DFT results

Task: estimate the rev-vdW-DF2 result for the band of the symmetric N-C stretch of CH3 bonded to N (mixed with the rock of CH3 bonded to N; 2 modes per cell) at the reacting site after the step N-H* + HfCp(NMe2)3 → N-Hf(C5H5)(NMe2)2* + HNMe2 on NH2/NH-terminated β-Si3N4(0001) (6.0 NH2 nm⁻², 6.0 NH nm⁻²) (1.5 nm² supercell) (remark: the product may have lower forms).
Answer: avg. bond length (stretching bonds) 1.457 angstrom

Q: What does PBEsol give for the band of the Si-Cl stretch of Cl bonded to Si (mixed with the motion of the slab's own bonds; one mode per cell) on Cl-terminated Si(111) (one Cl per surface Si atom) (1.2 nm² supercell)?
A: The avg. bond length (stretching bonds) is 2.065 angstrom.

Q: What does r2SCAN+rVV10 give for the band of the symmetric C-H stretch of CH3 bonded to C (one mode per cell) at the reacting site after the step O-H* + Ru(EtCp)(dmpd) → O-Ru(EtCp)* + Hdmpd (dmpd = 2,4-dimethylpentadienyl) on α-cristobalite SiO2(101) surface with 4.9 single silanol groups per nm² (1.6 nm² supercell) (remark: the product may have lower forms)?
A: The avg. bond length (stretching bonds) is 1.093 angstrom and the k_∥ (Cartesian, interatomic, along the bond) is 29.9 eV/Å².

Q: What does rev-vdW-DF2 give for the band of the O-H stretch of hydrogen-bonded OH bonded to two Ga (the highest in wavenumber of 4 such; 2 modes per cell) on hydroxylated β-Ga2O3(010) slab carrying 5.8 bridging and 5.8 terminal OH groups per square nanometer (1.4 nm² supercell)?
A: The avg. bond length (stretching bonds) is 0.990 angstrom.

Task: estimate the rev-vdW-DF2 result for the band of the C-H stretch of CH2 bonded to C and N (the highest in wavenumber of 3 such; one mode per cell) at the reacting site after the step N-H* + Hf(NEtMe)4 → N-Hf(NEtMe)3* + HNEtMe on AlN(10-10) surface with each top-layer Al capped by one NH2 and each top-layer N by one H (0.9 nm² supercell) (remark: the product may have lower forms).
Answer: avg. bond length (stretching bonds) 1.105 angstrom

Task: estimate the r2SCAN+rVV10 result for the band of the symmetric C-H stretch of CH3 bonded to Si (3 modes per cell) at the reacting site after the step Ge-H* + SiMe3(NMe2) → Ge-SiMe3* + HNMe2 on Ge(100)-(2×1), with one H on each dimer atom (1.3 nm² cell) (remark: the product may have lower forms).
Answer: avg. bond length (stretching bonds) 1.095 angstrom and k_∥ (Cartesian, interatomic, along the bond) 29.9 eV/Å²

Q: What does PBEsol give for the band of the Si-H stretch of SiH bonded to three C (the higher in wavenumber of 2 such; 2 modes per cell) at the reacting site before the step SiH4(g) → SiH3* + H* (at two bonded surface atoms (bare Si and bare C)) on otherwise H-covered 4H-SiC(11-20) (1.1 nm² cell)?
A: The avg. bond length (stretching bonds) is 1.500 angstrom.

Q: What does r2SCAN+rVV10 give for the band of the antisymmetric W-F stretch of F bonded to W (one mode per cell) at the reacting site after the step O-H* + WF6 → O-WF5* + HF on hydroxyl-terminated monoclinic HfO2(-111) with 2.3 terminal and 2.3 bridged OH per nm² (1.3 nm² supercell) (remark: the product may have lower forms)?
A: The avg. bond length (stretching bonds) is 1.852 angstrom and the k_∥ (Cartesian, interatomic, along the bond) is 26.1 eV/Å².